monoclinic zirconia (P2_1/c), complex of carbon substituting for oxygen and germanium substituting for zirconium (C_O–Ge_Zr), charge -1, spin 1/2, on the O site with 4 Zr at a mean 2.21 Å, about C1 symmetry, nucleus: Zr with 6 O at 2.02 to 2.34 Å and 1 C at 2.32 Å, 2.32 Å from the atom with the most spin
functional: HSE06
remark: this charge is never the stable one; the isotropic part lacks core polarization
axial ⁹¹Zr hyperfine coupling b (A∥ = a + 2b): -3.85 MHz

HfZrO4 (Pc), Ti on Hf's site next to Y on Hf's site, polar orthorhombic phase, Hf and Zr in alternate (001) planes, charge 0, spin 1/2, about C1 symmetry, nucleus: Zr with 7 O at 2.03 to 2.29 Å, 2.27 Å from the atom with the most spin
functional: r2SCAN on HSE06 geometries
remark: hardly checked against measurements for such a metal; a lower, rearranged state exists; the isotropic part lacks core polarization; in a test radical the isotropic part was over 25% off the all-electron value
axial ⁹¹Zr hyperfine coupling b (A∥ = a + 2b): -0.54 MHz